Calculations on InGeTe in R-3m (orbitals: Ge In Te) with r²SCAN+rVV10 yield a Te p-projected share of the lowest unoccupied states of the isolated monolayer of 9 %.